First-principles data

## Y2Ge2O7 (C2/m)
PBEsol results
remark: doubtful: two programs disagree under PBEsol
lowest optical phonon at the zone centre (negative if imaginary): 17.38 cm⁻¹

## Ca2La4Pb2ON (I4/mmm)
HSE06 results
lowest optical phonon at the zone centre (negative if imaginary): 52.04 cm⁻¹